lanthanum yttrium sulfide (P21/m), (001) slab, 15.6 Å thin film
functional: DFT-r2SCAN
electron affinity: 4.48 eV

CuBSSe (Cc), (010) slab, 3.6 Å thin film
functional: BEEF-vdW
electron affinity: 4.03 eV

SrMg6Zn4 (P-6m2)
functional: DFT-r2SCAN
remark: doubtful
DOS within ~0.4 eV of E_F: 0.340 states/eV per atom

WReS4 (Pmmn), sheet, 2 layers
functional: vdW-DF3-opt2
workfunction: 4.56 eV

PtSeTe (P3m1), Fe substitutional on Pt (Fe_{Pt}) (site 2 of 4), 25% Fe-doped
functional: optB88-vdW
DOS within ~0.4 eV of E_F: 0.592 states/eV per atom
spin polarization ratio near the Fermi energy: -20.28 %
total spin moment m_s of the cell: 2.502 Bohr magnetons
largest single-site spin moment (m_max): 2.403 Bohr magnetons

HfNbPtS6 (P3m1), neutral Pt antisite on the S site (Pt_{S}) (site 6 of 6), 36-atom supercell, referenced to the pure elements
functional: rVV10
E_form: 2.11 eV

YRhGa (Pnma)
functional: DFT-r2SCAN
cell volume per atom: 18.8 Å3/atom

CsLaSTe (R3m), neutral Te vacancy (V_{Te}), supercell of 28 atoms
functional: DFT-PBEsol
remark: doubtful: the moment doesn't fit the electron count, so bands are partly filled on this k-mesh
calculated maximum bandgap in the neighbourhood of the Fermi energy: 1.410 eV
calculated HOMO-LUMO gap: 0.000 eV